First-principles data

Formula	Symmetry	Case	Functional	Remark	Result
MgScCuAg₃	R3m, No. 160	-	HSE	-	B0 84 GPa
RbC₂N₂Br	C2/m, No. 12	(001) plane strained biaxially by -2.25%	G0W0+BSE	-	exciton binding energy (lowest direct state) 3.015 eV; lowest bright exciton energy 6.315 eV; real part of the complex refractive index at 589 nm with excitonic effects 1.568
Ca2LaTaO6	C2/m	+2.25% shear strain between [100] and [010]	AM05	-	theoretical Eg 3.42 eV
BaRu₂C₂	I4/mmm, No. 139	cell parameters taken from BaFe₂C₂	BLYP	-	density of states N(E) averaged over approximately EF ± 0.2 eV 0.736 states/eV per atom
Ba₂SrMn₂O₈	R3̄m, No. 166	-	HSE	-	average volume per atom 15.1 A^3/atom
Zr₃Au₆Fe₂Co	C2/m, No. 12	-	HSE	without LO-TO splitting	top zone-centre optical mode 214 cm⁻¹
Pt₄Si₃Ge	R3m, No. 160	-	SCAN	doubtful	density of states N(E) averaged over approximately EF ± 0.2 eV 0.173 states/eV per atom
TaV₅N₃	Cm, No. 8	-	GGA-PBEsol	-	longitudinal wave speed cL in a polycrystal 7.707 km s⁻¹; transverse sound velocity vt of the polycrystalline aggregate 4.286 km s⁻¹; Debye temperature (elastic) 645.1 K
LaIrGe	P4/nmm	-	HSE	-	wavenumber of the lowest-lying optical phonon at the Brillouin zone centre (negative if imaginary) 105.0 cm⁻¹
CsKAsH	P3m1, No. 156	cell parameters taken from CsKPH	GGA-PBEsol	-	theoretical Eg 0.81 eV
AgInCl₄	I4̄, No. 82	external pressure of 6 GPa	r²SCAN	-	wavenumber of the lowest-lying optical phonon at the Brillouin zone centre (negative if imaginary) 36.21 cm⁻¹; mean electronic dielectric constant ε∞ 3.655; long-wavelength refractive index n∞ averaged over polarisation directions 1.912
RuPd₂NiGe₂	P4̄m2, No. 115	-	SOGGA	-	average volume per atom 14.0 A^3/atom
dry ice (CO₂)	-	external pressure of 4 GPa	DFT-LDA	-	theoretical lowest direct band-gap energy E_dir 6.987 eV
KNaSn₂Bi₂	P4mm, No. 99	-	HSE	-	theoretical Eg 0.00 eV
Gd₃Cu₂AgO₆	C2/m, No. 12	-	GGA-PBEsol	-	orientationally averaged effective hole mass (harmonic average) 1.425 mₑ; isotropic shear modulus μ (Hill approximation) 30.32 GPa; isotropic Young's modulus in the Voigt–Reuss–Hill (VRH) scheme 83.83 GPa; maximum zone-centre phonon frequency ω_max of the modelled cell 642.2 cm⁻¹; maximum local spin moment 6.836 Bohr magnetons; ΔH_mix relative to GdCuO₂ (R3̄m) and GdAgO₂ (R3̄m) 11.03 meV per atom
In₄P₃Sb	Pmm2, No. 25	-	r2SCAN+SOC	-	average volume per atom 27.8 A^3/atom
A15 Ta₃Sb	-	-	HSE	-	density of states N(E) averaged over approximately EF ± 0.2 eV 0.261 states/eV per atom
Ti₃Ir₂Ga₃	P6̄2m, No. 189	-	MACE-MPA-0 (machine-learned potential)	-	isotropic shear modulus μ (Hill approximation) 54.84 GPa; isotropic Young's modulus in the Voigt–Reuss–Hill (VRH) scheme 144.8 GPa; c11 196.3 GPa; c12 109.2 GPa; c13 93.22 GPa; c33 220.1 GPa
Cs₃SO₄Cl	P4̄3m, No. 215	-	GGA-PBEsol	doubtful	orientationally averaged effective hole mass (harmonic average) 4.780 mₑ
AgGaSiSe₄	I4̄, No. 82	-	HSE	-	average volume per atom 25.0 A^3/atom
Cs₂BaCl₄	I4/mmm, No. 139	-	HSE	-	wavenumber of the lowest-lying optical phonon at the Brillouin zone centre (negative if imaginary) -37.31 cm⁻¹
NbVN2	Imm2	-	SevenNet-l3i5 (machine-learned potential)	-	B0 271 GPa
Ba₃MoO₆	C2/m, No. 12	(010) plane strained biaxially by +2%, remaining dimensions unchanged	r2SCAN+D3(BJ)	-	total energy per atom referenced to zero strain 9.344 meV per atom; average in-plane stress (σxx + σyy)/2 (tensile > 0) 4.223 GPa
Cd₅Hg₃S₈	P3m1, No. 156	(0001) plane strained biaxially by -1%	r²SCAN	-	average volume per atom 25.4 A^3/atom